First-principles data

MgCd2Zn3O6 [P3m1], neutral Zn interstitial, 36-atom cell; PBE+D4; theoretical gap between filled and empty levels 0.000 eV
BaSrTi2O6 [R3m], N atom occupying an O lattice site (5-fold site), 16.7% N; hybrid DFT (HSE06); theoretical gap between filled and empty levels 0.382 eV; net spin moment of the cell 1 μB; largest spin moment on one atom 0.566 μB